[r2SCAN] ordered Sn₀.₄₃₇₅Ge₀.₁₂₅Si₀.₄₃₇₅ [P2], antimony at the tin position (site 4 of 5), 1 out of 14: electronic density of states near the Fermi level (within about 0.4 eV) = 0.186 states/eV per atom
[PBEsol] Mn2AuC [P63/mmc]: electronic density of states near the Fermi level (within about 0.4 eV) = 0.699 states/eV per atom, spin polarization near EF = 5.74 %, highest spin magnetic moment among all atomic sites = 2.186 μ_B
[PBEsol] YGe [Pnma], antimony at the germanium position, 1 out of 16: electronic density of states near the Fermi level (within about 0.4 eV) = 0.482 states/eV per atom
[r2SCAN] Al₉YCa₂ [R3̄m], neutral antisite calcium on the aluminum sublattice (site 2 of 3), 48-atom supercell: electronic density of states near the Fermi level (within about 0.4 eV) = 0.396 states/eV per atom
[r2SCAN] Ca2Y4HfTiP8 [C2/m]: electronic density of states near the Fermi level (within about 0.4 eV) = 0.156 states/eV per atom, mixing energy relative to CaY₂HfP₄ and CaY₂TiP₄ in the P2/m structure = 1.583 meV per atom
[HSE06] AlCu₃Ca₂Ge₄ [P4̄m2], gallium at the germanium position (site 2 of 3), doped with 25% gallium: electronic density of states near the Fermi level (within about 0.4 eV) = 0.241 states/eV per atom
[r2SCAN-L] Ni₃Ti₃Ge₂Si [P6̄2m], neutral antisite silicon on the germanium sublattice, 27-atom supercell: electronic density of states near the Fermi level (within about 0.4 eV) = 0.705 states/eV per atom
[r2SCAN] BiSnTi₄N₂ [P6̄m2], iron at the bismuth position, 1 out of 4: electronic density of states near the Fermi level (within about 0.4 eV) = 0.617 states/eV per atom, spin polarization near EF = -1.71 %, highest spin magnetic moment among all atomic sites = 3.072 μ_B
[r2SCAN+SOC] LaPdIn4Ga2 [P4/mmm], Cd substituting for In, 1 in 16: electronic density of states near the Fermi level (within about 0.4 eV) = 0.290 states/eV per atom
[BEEF-vdW] Ge6Si5C3 [Cm], neutral Ge interstitial, 28-atom cell: electronic density of states near the Fermi level (within about 0.4 eV) = 0.124 states/eV per atom
[PBEsol] hP12-WB₂ [P6₃/mmc], palladium at the tungsten position, doped with 25% palladium: electronic density of states near the Fermi level (within about 0.4 eV) = 0.239 states/eV per atom
[PBEsol] Mg2ZrPt3 [P-3m1], neutral Pt vacancy (next to 5 Mg and 3 Zr), 36-atom cell: electronic density of states near the Fermi level (within about 0.4 eV) = 0.485 states/eV per atom